DFT results

Q: What does DFT (PBE) give for a (1 0 0) slab of PdNiGeSi (Pmn21, no. 31) (10.0 Å film)?
A: The mean NN distance is 2.359 Å, the slab thickness between the outermost nuclei is 8.440 Å and the smallest interatomic separation is 2.214 Å.

Q: What does PBE+D3(BJ) give for In2Ga2SSe3 (Cm, no. 8)?
A: The calculated E_g is 0.56 eV.